Crystal & Space group & System & Method & Remark & Result \\
\hline
wet-etch hydrolysis of the Si-O bond of Si(CF3)(OH)2-OSiH3 by water with H3PO4 as helper (cluster stand-in for a low-k film or silane monolayer) & - & 3 further explicit waters, etchant at 1 mol/L, associative path & r²SCAN-D4/SMD//B3LYP-D4 & this method missed its lab check & maximum Gibbs energy rise from the reactants or any minimum to a later transition state at 25 °C 44.6 kJ/mol; decadic logarithm of the Eyring–Polanyi rate per bond in s⁻¹ at 25 °C with etchant at 1 mol dm⁻³ 5.0 \\
reactant complex of the gas-phase abstraction Si(CH3)3(N(CH3)2) + Cl → Si(CH3)3(N(CH2)(CH3)) + HCl & - & doublet & ωB97X-D3(BJ) & - & carbon–hydrogen distance for the bond that the reaction cleaves 1.10 Å; C–H Mayer BO (bond cleaved in the reaction) 0.95; separation of the chlorine and hydrogen atoms between which the reaction forms a bond 3.01 Å; Cl-H MBO (bond formed on reaction) 0.00 \\
SiH(CH3)3* → Si(CH3)3* + H* on Mo(110) precovered with 5.3 Br/nm² & - & 1.12 nm² cell & r²SCAN+rVV10//rev-vdW-DF2 & the same calculation in rev-vdW-DF2 missed its lab check on clean surfaces' barriers; the layer rearranges into a higher form than its reference, and a lower one may exist; the clean surface's value is doubtful; it binds differently on the clean surface & ΔΔE_TS (covered − clean, each vs. gas phase) -0.04 eV \\
a-SiO2 surface, OH coverage 4.1 nm⁻² & - & reaction O-H* + O-AlBr2* → (O)2AlBr* + HBr (later ligand exchange; following O-H* + AlBr3 → O-AlBr2* + HBr; the grafted Al is bonded to one O and one OH of the surface), 1.45 nm² cell & ωB97M-V//r²SCAN+rVV10 & r2SCAN+rVV10 missed its lab check on barriers; one patch of a glass that a learned potential made; other bonds change too & reverse barrier from the adsorbed products 0.31 eV; maximum uphill energy along the full pathway through desorption, from any state to any later one 1.77 eV \\
a-In2O3 & - & O atom (bonded to 4 In at 2.20 to 2.38 Å), defect-free, quenched sample 6 & LAK on r²SCAN geometries & such values missed their lab check; a learned potential made the glass & ¹⁷O quadrupolar coupling constant C_Q -1.85 MHz \\
a-HfO2 with OH coverage of 6.7 nm⁻² & - & Cl atom (bonded to Ga, and to Hf of the surface) of intact adsorbed GaCl3, coverage 0.84 per nm² & r²SCAN on r²SCAN+rVV10 geometries & one small patch, and a learned potential made the glass; a bond of the surface opens & Cl Bader charge (ground state) -0.63 e; Bader atomic charge q(Cl) in the core-hole final state, hole charge counted 0.07 e; screening electrons gained by the adsorbate with the core hole (Bader count, which overstates charge transfer) 0.15 \\
monolayer Ga2SSe2 in the α-In2Se3 structure with atomic sequence S–Ga–Se–Ga–Se from bottom to top & - & the polar form is the one with its fourfold metal below, in a form with the polarity reversed, on its own relaxed lattice & DFT-r2SCAN & not checked against measurements & energy relative to the polar phase 30.19 meV per 5-atom cell \\
reaction Ru(Me-amd)2(CO)2* → Ru(Me-amd)(CO)2* + Me-amd* on Ru(0001) precovered with 4.4 C2H5 per nm² & - & 1.59 nm² cell, Me-amd: N,N'-dimethylacetamidinate & optB88-vdW//rev-vdW-DF2 & the same calculation in rev-vdW-DF2 missed its lab check on clean surfaces' barriers; the layer rearranges into a higher form than its reference, and a lower one may exist; the search may have missed a lower arrangement of the layer; the clean surface was searched harder than the layer; DFT didn't follow the whole path; it binds differently on the clean surface & ΔΔE_TS (covered − clean, each vs. gas phase) 2.53 eV \\
aqueous cleavage of the Si-Ge bond of Si(OH)2-Ge on an edge of a ten-atom cage cut from silicon and capped with H, as on a (100) face, with Si elsewhere (a cluster model of SiGe) by OH⁻ & - & 3 further explicit waters, etchant at 1 mol/L, associative path & LC-ωPBE-D3(BJ)/SMD//B3LYP-D4 & this method missed its lab check; in ωB97M-V/SMD it lies below a neighboring minimum, so is no barrier from that side & free energy of the second transition state (Si–Ge bond breaking) relative to the isolated reactants at 25 °C 15.1 kJ/mol \\
silicon carbide (SiC) & #216 & substitutional W on the Si site at the C-core 90° Shockley partial, Burgers vector 1/6⟨112⟩, line along ⟨110⟩, glide plane (111), core structure: glide set, with the double-period reconstruction, one defect per 12.3 Å of line & DFT-r2SCAN & not checked against measurements & (+2/+1) transition level above the bulk valence band maximum for the defect in bulk material 0.81 eV; (+1/0) transition level above the bulk valence band maximum for the defect in bulk material 1.39 eV \\
the reaction SiH4* → SiH3* + H* on Si-terminated TaSi2(10-12) precovered with 17.7 Ta per nm² & - & 1.53 nm² cell & r²SCAN+rVV10//rev-vdW-DF2 & the same calculation in rev-vdW-DF2 missed its lab check on clean surfaces' barriers; the layer has a lower arrangement that the search missed & E_TS − E(gas-phase reactant) -3.15 eV \\
polar orthorhombic (Pca21) HfO2 with Gd on 6.25% of the cation sites and compensating vacancies on 1.56% of the O sites & - & clamped to the polar phase's (111) plane at -3% biaxial strain, in its own lowest orientation, one quasi-random Hf30Gd2O63 cell & DFT (LDA) & not checked against measurements & shortest pseudocubic lattice parameter 4.968 Å; intermediate pseudocubic lattice parameter 5.004 Å; maximum pseudocubic lattice parameter 5.131 Å \\
sapphire (aluminium oxide) & - & complex formed by substitutional C on the Al site and substitutional Hf on the Al site (C_Al–Hf_Al), charge +1, spin 1/2, about C3 symmetry, nucleus: O with 4 Al at 1.84 to 2.00 Å, 3.86 Å from the atom with the most spin, mean of 3 alike & r²SCAN on HSE06 geometries & this charge is never the stable one & ¹⁷O quadrupole coupling constant 2.53 MHz; Voronoi spin population of the atom 0.005 electrons \\
otherwise hydrogen-covered silicon (110) face & - & band of the antisymmetric Ge-H stretch of GeH3 bonded to Ge (one mode per cell) at the reacting site after the step Ge2H6(g) → GeH3* + GeH3* (at two bonded surface atoms (bare Si and bare Ge)), 1.3 nm² cell & r²SCAN+rVV10 & the product may have lower forms & mean length of the bonds involved in the stretch 1.532 Å; interatomic force constant along the bond axis, from the Cartesian Hessian 15.5 eV/Å² \\
carbon (C) & #227 & Sr on a lattice site (Sr_C), charge +1, 3 unpaired electrons, no free-carrier scattering & r²SCAN + T-matrix and Boltzmann transport & this method missed its lab check on dopants that give free carriers; leaves out scattering by the defect's spin or reorientation; rough, as it's largely extrapolated to long waves & phonon thermal conductivity at 300 K and a defect density of 1 × 10²¹ cm⁻³ 90.0 W/m-K \\
amorphous Ga-Zn oxide (Ga:Zn = 1:5) & - & O atom (bonded to 1 Ga and 3 Zn; 2.92 Å from the defect) at an O vacancy (charge +2; the missing O was bonded to 1 Ga and 3 Zn; nearest metals Zn at 1.8 Å, Zn at 2.1 Å, Zn at 2.3 Å, Ga at 2.5 Å and Zn at 3.2 Å) & DFT-r2SCAN & not checked against measurements; a learned potential made the glass; without the cell's charged background, about 0.2 eV higher per unit of positive charge; with the core hole its sign may differ & initial-state O 1s binding energy relative to the average for oxygen in the defect-free film -0.06 eV; O 1s binding energy shift in the initial-state approximation, relative to the same atom without the defect 0.15 eV \\